Formula, Symmetry, Functional, Remark, Heat of formation [eV per atom]
Ge4Ni2VZr, "P4mm, tetragonal", SevenNet-l3i5 (machine-learned potential), -, -0.44
Al2CoFeMn2Rh2, "P-4m2, tetragonal", AM05, doubtful: it includes the strain energy of another functional's geometry, -0.40
Ta2Se8ICl, P1, LDA, doubtful: it includes the strain energy of another functional's geometry, -0.56
FScSe, "C2/m, monoclinic", RPA@r²SCAN, -, -2.79
ordered In0.25Ga0.75P0.5Sb0.5, "Cc, monoclinic", PBEsol, -, -0.14
MgHgSe2, P-4m2, PET-OMat-S (machine-learned potential), -, -0.71
In2Rh, "I4/mcm, tetragonal", AM05, doubtful: it includes the strain energy of another functional's geometry, -0.34
C6H4F4Br2N2, P-1, LDA, -, -0.59
Ag3NiRh2, "C2/m, monoclinic", r2SCAN, -, 0.27
ordered CdAl1.5Ga0.5Se4, "C2, monoclinic", mBEEF, doubtful: it includes the strain energy of another functional's geometry, -0.86
CoNi3Si4Y2, "P-4m2, tetragonal", PBEsol, -, -0.91
C12H14N4O6Cd, P-1, HSE06+D3(BJ), doubtful: it includes the strain energy of another functional's geometry, -0.42
PdSeTa2Te5, "Cm, monoclinic", optB88-vdW, -, -0.40
LiUFe4As4, Cmmm, optB88-vdW, doubtful: it includes the strain energy of another functional's geometry, -0.28
Cd2O3Sn, "P-3m1, trigonal", HSE06, doubtful: it includes the strain energy of another functional's geometry, -0.89
IrPdPt2Si4, "Pm, monoclinic", PBEsol, -, -0.75
InLa4Sn3Zn4, "Pm, monoclinic", HSE06, -, -0.65
CaP4TiY2, "P2/m, monoclinic", PBEsol, -, -1.31
SO2, P21, rev-vdW-DF2, -, -1.17
Ga2O6SiZn, "P-6m2, hexagonal", r²SCAN+D3(BJ), -, -2.02
ordered ZnS0.25Se0.5Te0.25, "I-42m, tetragonal", PET-MAD-S 1.6 (machine-learned potential), -, -0.82
La6GeAs2, Amm2, HSE06, doubtful: it includes the strain energy of another functional's geometry, -0.97
AlAuTe4Zn, "I-4, tetragonal", PBEsol, -, -0.15
Ag2Rb2Se4Zr, "C222, orthorhombic", PET-MAD-S 1.6 (machine-learned potential), -, -1.15